Simulation summary

HISS run on fluorine-on-oxygen substitutional defect in InGaZnO4 (amorphous), E_F at the CB minimum, chemical potentials set to half the F2 and O2 energies, oxygen site previously 1.84 Å from Ga, 1.96 Å from Zn and 2.19 Å from In (remark: a learned potential made the glass; not checked against measurements; one site in one model) finished: E_f (q = +1) = -0.62 eV, E_f (q = -1) = 1.52 eV
r²SCAN+rVV10 on rescaled rev-vdW-DF2 geometries run on interstitial nitrogen just below the platinum (111) surface, least strongly bound atom of the N adlayer (4.2 nm⁻², 2 per cell), lowest-energy site at a depth of up to 2.15 Å, other adatoms remaining on the surface (remark: the same calculation in rev-vdW-DF2 missed its lab check on pure metals; reference state: metastable, as a structure with two adatoms bonded lies lower) finished: energy relative to adsorbed N = 0.58 eV
ωB97M-V/SMD//B3LYP-D4 run on HF-assisted Si(NH2)2(OH)-NHSiH3 + H2O reaction (aqueous Si–N cleavage, silicon nitride cluster model), 3 additional explicit water molecules, 1 M etchant, associative mechanism (remark: this method missed its lab check) finished: TS4 Gibbs energy ΔG referenced to the separate reactants at 25 °C (Si–N bond rupture) = -8.8 kJ mol⁻¹, Gibbs free energy change from the separated reactants to the product complex at 25 °C = -76.3 kJ mol⁻¹
harmonic transition-state theory on rev-vdW-DF2 run on the reaction CNH2* → CNH* + H* on Al/Co-terminated CoAl(110) (remark: this method missed its lab check on barriers) finished: log10 k_f(200 °C) in s⁻¹ = -0.2, log10 k_f(300 °C) in s⁻¹ = 2.1, log10 k_f(400 °C) in s⁻¹ = 3.7, log10 of the site-normalized backward rate constant in s⁻¹ at unit coverages, 300 °C = 0.4
LAK on r²SCAN geometries run on non-crystalline In-Zn oxide of metal composition In:Zn = 5:1, In atom (bonded to 5 O; to 6 O without the defect; 2.69 Å from the defect) at interstitial H (charge -1; as a hydroxyl; nearest metals Zn at 2.4 Å, Zn at 2.5 Å, In at 2.7 Å, In at 2.7 Å and In at 3.5 Å) (remark: such values missed their lab check, which had only other elements; a learned potential made the glass; it may ionize in a larger cell; metals trap two of the electrons, and in HSE06 such forms are almost never as stable as charge +1; includes a lasting rearrangement of the glass) finished: C_Q(¹¹⁵In) = 247 MHz
r²SCAN on PBEsol geometries run on TiSi2 (space group Fddd), randomly placed Ti atoms on Si sites, 2.9 per 100 lattice sites, or 4% of the Si sites finished: density of states at the Fermi level = 0.42 states/(eV atom)
HSE run on wurtzite BeO, Li substituting for Be (remark: a lower state may be missing; not checked against measurements) finished: no-phonon line energy for electron trapping by the defect in charge state 0 = 8.76 eV, relaxation energy E_rel (electron capture, initial charge 0) = 1.36 eV, average phonon energy for electron capture in charge state 0 = 106 meV, Huang–Rhys factor S (lower bound, electron capture, q = 0) = 12.9, classical barrier for electron capture by multiphonon emission at a center of charge 0 = 10.02 eV, E_em (radiative e⁻ capture, initial charge 0) = 7.39 eV
r²SCAN molecular dynamics run on clean Si(100)-p(2×2) buckled-dimer surface after addition of 0.8 HCl per nm², recoil ejection of SiCl from the surface, SiCl group with 3 Si–Si bonds to the solid and its Si at 1.94 Å below the outermost atom, launched as a whole with 9.184 eV along the outward normal, 1.18 nm² surface cell, T = 0 K, single trajectory finished: SiCl height at 9.86 fs relative to its initial position = 0.51 Å, SiCl height at 20.52 fs relative to its initial position = 1.01 Å, SiCl height at 34.27 fs relative to its initial position = 1.54 Å, SiCl height at 49.62 fs relative to its initial position = 2.03 Å, SiCl height at 69.42 fs relative to its initial position = 2.54 Å, SiCl height at 93.62 fs relative to its initial position = 3.02 Å
HSE06 on r²SCAN geometries run on amorphous indium gallium zinc oxide with an atomic ratio of In:Ga:Zn = 4:2:3, Zn atom (bonded to 5 O; 3.66 Å from the defect) at interstitial H (charge +1; as a hydroxyl; nearest metals Zn at 2.3 Å, In at 2.4 Å, Ga at 2.5 Å, Zn at 2.7 Å and In at 3.0 Å) (remark: such values missed their lab check; a learned potential made the glass; includes a lasting rearrangement of the glass; the sign means little, as η is near 1) finished: ⁶⁷Zn quadrupole coupling constant (C_Q) = -7.0 MHz
ωB97M-V//PBE0-D3(BJ) run on gas-phase reaction W(CO)5(PH3) → W(CO)4(PH3) + CO (remark: this method missed its lab check) finished: enthalpy of bond dissociation at 298 K = 185.3 kJ mol⁻¹, reaction Gibbs free energy at 298 K and 1 bar = 135 kJ mol⁻¹, reaction Gibbs free energy at 500 K and 1 bar = 99 kJ mol⁻¹, reaction Gibbs free energy at 700 K and 1 bar = 64 kJ mol⁻¹
harmonic transition-state theory on RPBE//rev-vdW-DF2 run on reaction Rh(CH2CHCHCH2)(Cp)* → Rh(CH2CHCHCH)(Cp)* + H* on Rh(111) (remark: DFT didn't follow the whole path) finished: log10 k_f(200 °C) in s⁻¹ = 4.3, log10 k_f(300 °C) in s⁻¹ = 5.7, log10 k_f(400 °C) in s⁻¹ = 6.7, log10 of the site-normalized backward rate constant in s⁻¹ at unit coverages, 300 °C = -1.0, log10 γ at 300 °C, γ = reaction probability per gas-surface collision = -6.9
optB86b-vdW on r²SCAN geometries run on VN (space group P-6m2), Ru diffusing by the vacancy mechanism, substitutional on the N site, paired with V_N (remark: not checked against measurements; an upper bound; a lower path may be missing; activation energies built on it missed their lab check) finished: barrier to migration parallel to the (001) plane = 3.62 eV
optB88-vdW//rev-vdW-DF2 run on reaction 11/3 TiSi2(s) + Ti(CH3)2Cp2(g) → 22/3 SiC(s) + 14/3 TiC(s) + 8 H2(g) (remark: this method missed its lab check, putting depositions too far uphill) finished: ΔE_elec of reaction = -7.34 eV, reaction free energy ΔG(T = 200 °C, p_i = 1 bar for each gas) = -12.25 eV, reaction free energy ΔG(T = 300 °C, p_i = 1 bar for each gas) = -12.91 eV, reaction free energy ΔG(T = 400 °C, p_i = 1 bar for each gas) = -13.58 eV
a collision-limit estimate on r²SCAN-D4//PBE0-D3(BJ) run on gas-phase reaction Si(hmds)(OMe)3 → Si(OMe)3 + hmds, hmds: bis(trimethylsilyl)amido (remark: not checked against measurements) finished: log10(k∞,max/s⁻¹) at 200 °C = -29.7, log10(k∞,max/s⁻¹) at 300 °C = -20.7, log10(k∞,max/s⁻¹) at 400 °C = -14.4
scalar-relativistic Hartree-Fock run on neutral Li atom interacting with a neutral Ga atom in vacuum, lowest-energy state found, with respect to the isolated atoms (remark: not checked against measurements) finished: pair interaction energy at an interatomic distance of 0.7 Å = 77.38 eV, pair interaction energy at an interatomic distance of 0.8 Å = 47.86 eV, pair interaction energy at an interatomic distance of 0.9 Å = 30.88 eV, pair interaction energy at an interatomic distance of 1 Å = 20.79 eV, pair interaction energy at an interatomic distance of 1.1 Å = 14.50 eV, pair interaction energy at an interatomic distance of 1.2 Å = 10.36 eV
rev-vdW-DF2 run on the reaction BHN(CH3)2* → BN(CH3)2* + H* on Mo(111) (remark: this method missed its lab check) finished: E_a from the adsorbed reactant = 0.23 eV
TASK run on O-vacancy defect near the Al2O3–4H-SiC(0001) interface, 5.4 Å deep in a-Al2O3 on Si-face 4H-SiC (0001), interface 1, 3 Al neighbours (remark: one site in one model; one charge is only metastable; includes a wider rearrangement of the stack; a lower structure may be missing; the same calculation in HSE06 missed its lab check) finished: ε(+2/0) − E_VBM, 4H-SiC = -0.05 eV
ωB97X-D3(BJ) run on transition state of the gas-phase abstraction TiCpCl3 + SiH3 → TiCpCl2 + SiH3Cl, on the doublet surface finished: imaginary frequency magnitude = 303 cm-1, Ti–Si distance for the extra bond between the two reactants = 4.04 Å, Mayer bond order for the additional inter-reactant Ti-Si bond = 0.13, Hirshfeld fragment charge (first reactant) = 0.03 e, net spin population on the first reactant fragment = 0.26
ωB97M-V//r²SCAN+rVV10 run on surface-fluorinated β-Ga2O3(010), 11.6 F nm⁻², reaction Ga(OiPr)2* + F* + iPrOH(g) → Ga(OiPr)3* + HF(g) at a top Ga atom (originally bonded to 3 F and 2 O), cell area 1.37 nm² (remark: not checked against measurements; a state may be metastable; the surface is metastable, as it has a lower form) finished: reaction energy of the ligand uptake step = 0.43 eV
optB88-vdW//r²SCAN+rVV10 run on bare Ru(0001), reaction Ru(chd)(CO)3 → Ru(chd)(CO)2* + CO* (Ru(chd)(CO)3 = tricarbonyl(1,3-cyclohexadiene)ruthenium) at a full inhibitor layer of aniline (bound by aniline → C6H6N* + ½ H2; 1.9 per nm²), less one molecule per cell,, 1.57 nm² cell (remark: not checked against measurements) finished: apparent activation energy relative to the separated reactants = -3.56 eV, activation energy from the adsorbed state = 0.05 eV, ΔE_TS = E_TS(with inhibitor) − E_TS(without inhibitor), best site on each surface = -0.33 eV, ΔE, separated reactants → adsorbed products = -4.07 eV
PBE0-D3(BJ)//ωB97X-D3(BJ) run on F⁻ production by DEA to gas-phase TaF5(OH2) with TaF4(OH2) as the neutral fragment (remark: not checked against measurements) finished: thermochemical reaction threshold ΔE(0 K) = 2.89 eV
B2GP-PLYP-D3(BJ)//ωB97X-D3(BJ) run on H atom loss from gaseous CHF2OCH3 to form CH3OCF2, parent molecule: difluoromethyl methyl ether (remark: not checked against measurements) finished: bond dissociation energy at 0 K = 4.31 eV
r²SCAN+rVV10 run on a single Pt adatom on TiN(111), with a full layer of NH in the places of the next N, unreacted with the surface (remark: this method missed its lab check; rests on an intact structure that is metastable against reacting with the surface; an idealized termination) finished: binding energy relative to the free atom (positive = bound) = 2.21 eV
ωB97M-V/SMD//B3LYP-D4 with no outer waters run on [Fe(CN)3(H2O)3]- (solvent: water), octahedral, quintet, ligand bound by 3 C; ligand, in any protonation state: cyanide (remark: a species may have a lower form) finished: highest occupied MO energy = -8.429 eV, E_LUMO (possibly a diffuse state) = 0.798 eV, implicit-solvent free energy of solvation = -316.4 kJ mol⁻¹, molecular dipole moment referenced to the center of mass = 15.17 D